PBEsol on HSE06 geometries run on quartz (silicon(IV) oxide) (space group P3221, trigonal), v_Si-H_i associate, charge -2, spin 1/2, about C1 symmetry, nucleus: Si with 4 O at 1.58 to 1.64 Å, 3.71 Å from the atom with the most spin finished: net unpaired spin inside the atomic Voronoi polyhedron = 0.009 electrons
PBE0-D3(BJ) run on gaseous IrBr3 (remark: a ground state's spin is unsure) finished: Ir-Br bond length (central atom to ligand) = 2.311 Å, partial charge on the central Ir from IAO population analysis = 0.62 e, Bader partial charge on the Ir centre = 0.69 e
r2SCAN+rVV10//rev-vdW-DF2 run on the reaction CH2CCH2* → CH2CCH* + H* on Ir(111) (remark: not checked against measurements) finished: reaction energy at infinite separation of the adsorbed species = -0.20 eV
LDA on r2SCAN+rVV10 geometries run on unsupported 4-cation-layer (010) slab cleaved from ferroelectric o-Hf0.5Zr0.5O2 (Pca21), polar axis c, Hf and Zr in alternate planes, in-plane lattice relaxed, with areas as cut, bare (remark: not checked against measurements) finished: specific surface energy (mean of both faces) = 2.0 J/m², relative energy with the bulk monoclinic (P21/c) phase set to zero = 869.8 meV per cation, energy of the parent bulk crystal relative to the bulk monoclinic (P21/c) phase = 43.3 meV per cation, vacuum-level difference ΔE_vac between the two sides (absolute value) = 0.00 eV
r2SCAN+rVV10 + harmonic transition-state theory on rescaled rev-vdW-DF2 geometries and vibrations run on outward N diffusion at Ru(0001), 1.7 N atoms/nm², from its most stable site up to 2.15 Å deep to that on the surface finished: log₁₀(k/s⁻¹) at 200 °C = 7.3, log₁₀(k/s⁻¹) at 300 °C = 8.3, log₁₀(k/s⁻¹) at 400 °C = 9.1
r2SCAN ΔSCF on HSE06 geometries run on Si(110)–SiO2 interface, Si atom (bonded to 3 Si at 2.37 to 2.53 Å; 2.0 Å from the defect's centre; 3.0 Å into the Si from the interface) at a Si vacancy (charge 0; 4.8 Å into the Si from the interface) in a stack (remark: atoms' shifts narrowly missed their lab check; one small model of the interface; the frozen core made Si's shifts 12% too large in test molecules) finished: Si 2p core-level shift (CLS) referenced to the same atom in the defect-free cell = 0.15 eV
optB88-vdW//rev-vdW-DF2 run on elementary step CH3CH2CH2CH* → CH3CH2CH2C* + H* on the Al-terminated (110) surface of γ-TiAl (remark: the same calculation in rev-vdW-DF2 missed its lab check) finished: activation energy from the adsorbed reactant = 0.44 eV
PBE0-D3(BJ)//ωB97X-D3(BJ) run on electron-induced cleavage of a free Ru(CO)3(N2) molecule into neutral Ru(CO)3, the N2⁺ fragment ion and 2 outgoing electrons (remark: not checked against measurements) finished: E_th (thermochemical, 0 K) = 16.66 eV
r2SCAN meta-GGA run on InGaZnO4 (amorphous, low density, 5.24 g/cm³), Zn atom (bonded to 5 O; 3.84 Å from the defect) at an O vacancy (charge +2; the missing O was bonded to 2 In, 1 Ga and 1 Zn; nearest metals Zn at 1.9 Å, Ga at 2.0 Å, In at 2.3 Å, In at 3.1 Å and In at 3.6 Å) (remark: such values missed their lab check; a learned potential made the glass; includes a lasting rearrangement of the glass) finished: ⁶⁷Zn quadrupole coupling constant (C_Q) = 8.2 MHz, EFG asymmetry parameter η = 0.35
transition-state theory with Eckart tunneling on PW6B95-D3(BJ)//ωB97X-D3(BJ) run on the gas-phase protolysis SiH2I2 + CH3OH → SiH2IOCH3 + HI (remark: the same calculation in ωB97M-V missed its lab check on rates; a lower saddle may exist) finished: log₁₀[k_∞(100 °C)/(cm³ molec⁻¹ s⁻¹)] = -21.6, log₁₀[k_∞(200 °C)/(cm³ molec⁻¹ s⁻¹)] = -20.1, log₁₀[k_∞(300 °C)/(cm³ molec⁻¹ s⁻¹)] = -19.1, log₁₀[k_∞(400 °C)/(cm³ molec⁻¹ s⁻¹)] = -18.4
ωB97M-V//r2SCAN+rVV10 run on SiH3Cl precursor or reactant on a fluorinated monoclinic HfO2(-111) surface with 18.3 fluorine atoms per nm², coverage 0.76 per nm², intact (remark: not checked against measurements; the surface is metastable, as it has a lower form) finished: adsorption energy E_ads (negative = exothermic) = -0.48 eV
r2SCAN+rVV10 run on supported Ru_5 cluster on NH2- and NH-covered β-Si3N4(10-10) (4.5 and 4.5 per nm², respectively), lowest form found, unreacted with the surface (remark: this method missed its lab check; may include a change of the surface itself; an atom lies within the surface; rests on an intact structure that is metastable against reacting with the surface) finished: E_b = [n E_adatom/slab − E_cluster/slab − (n − 1) E_slab]/n = 2.32 eV, energy required to detach a single atom from the cluster onto the bare surface as an isolated adatom = 3.22 eV, formation energy per atom with respect to bulk metal = 2.88 eV, cohesive energy per atom of the adsorbed cluster, including its bonding to the surface, vs. free atoms (positive = bound) = 3.79 eV, fragmentation energy, N → 3 + 2 atoms, both fragments adsorbed = 4.40 eV
PBE0-D3(BJ)//ωB97X-D3(BJ) run on the gas-phase ion-pair formation e⁻ + IrCl2Br → IrCl2⁺ + Br⁻ + e⁻ (remark: not checked against measurements) finished: E_th (thermochemical, 0 K) = 8.64 eV
LAK on r2SCAN geometries run on amorphous ternary oxide containing gallium and zinc in a mole ratio of 2 to 1, O atom (bonded to 2 Ga and 1 Zn; 3.84 Å from the defect) at an O vacancy (charge 0; the missing O was bonded to 3 Ga; nearest metals Ga at 1.4 Å, Ga at 1.6 Å, Ga at 2.3 Å, Ga at 3.4 Å and Zn at 3.4 Å) (remark: such values missed their lab check; a learned potential made the glass; the sign means little, as η is near 1) finished: oxygen-17 quadrupolar coupling C_Q = -4.28 MHz
transition-state theory on r2SCAN+rVV10 run on bare C54-TiSi2(001) slab, reaction Mo(NMe2)4 → Mo(NMe2)3* + NMe2* (Mo(NMe2)4 = tetrakis(dimethylamido)molybdenum), 1.57 nm² cell, gas at 10 Pa (remark: this method missed its lab check on sticking probabilities; other bonds change too; the slab has a lower form; with estimated vibrations) finished: log₁₀ of the Arrhenius prefactor for the surface reaction starting from the adsorbed state, in s⁻¹, at 250 °C = 15.2, common logarithm of the forward reaction rate coefficient (per second, from the adsorbed state) at 250 °C = 5.9
r2SCAN with HSE06 band edges run on alpha-aluminium trifluoride (space group R-3c, rhombohedral), Fe_Al center (remark: less sure for a partly filled d or f shell; the host's gap may be too narrow; this method missed its lab check) finished: acceptor ionization energy (−/0) = 6.83 eV, charge-state transition level (−/0) under the CBM = 3.68 eV